With HSE, we obtain for the (101) surface plane of tetragonal LaNi4Ge2 (I4/mcm) (thickness t = 5.2 Å) a density of states within about 0.2 eV of the Fermi energy of 0.416 states/eV per atom. Calculations on tetragonal ScTiO (P4/nmm) with r²SCAN yield a density of states within about 0.2 eV of the Fermi energy of 0.722 states/eV per atom. Calculations on the (110) surface of V2MoCr (P4/mmm) (8.4 Å film) with GGA-PBEsol yield a density of states within about 0.2 eV of the Fermi energy of 1.029 states/eV per atom. Calculations on the (100) surface plane of monoclinic La3Cu2Zn7 (C2/m) (thickness t = 13.2 Å) with r²SCAN yield a density of states within about 0.2 eV of the Fermi energy of 0.582 states/eV per atom. Calculations on the (100) surface plane of tetragonal VO2 (vanadium(IV) oxide) (I4/m) (thickness t = 15.0 Å) with GGA-PBEsol yield a density of states within about 0.2 eV of the Fermi energy of 0.412 states/eV per atom, an electron spin polarization in an energy window around EF of 98.04 % and a highest spin moment of any atom of 0.994 μ_B. With r2SCAN+SOC, we obtain for the (010) surface plane of monoclinic Sc3AsTe2 (C2/c) (thickness t = 18.0 Å) a density of states within about 0.2 eV of the Fermi energy of 0.657 states/eV per atom. Calculations on tetragonal Ni2CuIn (I4/mmm) with LDA (VWN) yield a density of states within about 0.2 eV of the Fermi energy of 0.365 states/eV per atom and an average electron speed at the Fermi level of 6.647 10⁵ m/s. With GGA-PBEsol, we obtain for trigonal CoPt2Ni3 (P3m1) a density of states within about 0.2 eV of the Fermi energy of 1.357 states/eV per atom, an electron spin polarization in an energy window around EF of -71.45 %, a shear modulus (VRH average) of 110.5 GPa, a modulus of elasticity (Hill average) of 288.0 GPa, an elastic tensor component C11 of 431.1 GPa and an elastic tensor component C12 of 173.3 GPa.